Formula & System & Theory & Ti-O distance (bond to the leaving group) [Å] & Ti-F distance (new bond) [Å] & Angle between the new bond and the bond to the leaving group [degrees] \\
\hline
reaction intermediate for cleavage of the Ti–O bond in Ti(OH)$_{3}$-OTi(OH)$_{3}$ (TiO$_{2}$ cluster model) by HF in aqueous solution & 4 further explicit waters, etchant at 1 mol/L, a path on which the metal first binds the new group; at this point: with the bond whole and a new group other than water on the metal & B3LYP-D4/C-PCM & 1.756 & 1.878 & 101 \\